Calculated properties

amorphous indium gallium zinc oxide with an atomic ratio of In:Ga:Zn = 2:1:3, In atom (with a share of the trapped electrons; neighbours O at 2.02, 2.23, 2.50 and 2.57 Å; H at 2.39 Å; nearest metal Zn at 2.46 Å; 1.86 Å from the defect) at an O vacancy holding one H (charge -1; as H on metal; the missing O was bonded to 1 In, 1 Ga and 2 Zn; nearest metals In at 1.9 Å, Ga at 1.9 Å, Zn at 2.4 Å, Zn at 2.4 Å and Zn at 3.4 Å)
functional: DFT-r2SCAN
remark: not checked against measurements; a learned potential made the glass; it may ionize in a larger cell; metals trap two of the electrons, and in HSE06 such forms are almost never as stable as charge +1; without the cell's charged background, about 0.2 eV higher per unit of positive charge; with the core hole its sign may differ
initial-state ΔBE(In 1s) vs. the In mean in the defect-free film: 0.49 eV
defect-induced initial-state shift in the In 1s binding energy of the same atom: 0.23 eV

the gas-phase dissociation ZnMe(CH2Ph)⁺ → ZnMe⁺ + CH2Ph
functional: ωB97M-V//ωB97X-D3(BJ)
remark: not checked against measurements
D(0 K): 2.29 eV

SiF₃-OGe(OH)₃ + H2O (aqueous Si–O cleavage, SiGe oxide cluster model), 3 additional explicit water molecules, pure water, associative mechanism
functional: r2SCAN-D4/SMD//B3LYP-D4
remark: this method missed its lab check; the change with temperature is unreliable
log10 of the Eyring rate constant per bond (s⁻¹) in pure water at 80 °C: 8.1
log10 of the Eyring rate constant per bond (s⁻¹) in pure water at 160 °C: 7.2

gaseous CFI2, name: fluorodiiodomethyl radical
functional: PBE0-D3(BJ)//ωB97X-D3(BJ)
remark: not checked against measurements
first vertical ionization energy: 8.24 eV
EA_v: 1.06 eV
adiabatic electron affinity E_ea: 2.36 eV
anion VDE: 3.22 eV